When a Si atom (in H7NSi3; bonded to 3 H and N) of reacted trisilylamine (split into H8NSi3 (on Hf and O) and H (on Hf)) on clean m-HfO₂(001) (adsorption density 0.95 nm⁻²) is calculated with r2SCAN ΔSCF on r2SCAN+rVV10 geometries (remark: not checked against measurements; the surface is metastable, as it has a lower form; other products may be lower), the Si 2p3/2 core-level shift with respect to gaseous SiH₃(NSi₂H₆) (its Si bound to 3 H and N) is -0.79 eV, the initial-state component of the Si 2p3/2 core-level binding energy shift, referenced to Si bonded to 3 H and N in isolated gas-phase SiH₃(NSi₂H₆) is 0.24 eV and the ΔE_FS for Si 2p3/2 relative to Si bonded to 3 H and N in gaseous SiH₃(NSi₂H₆) is -1.03 eV.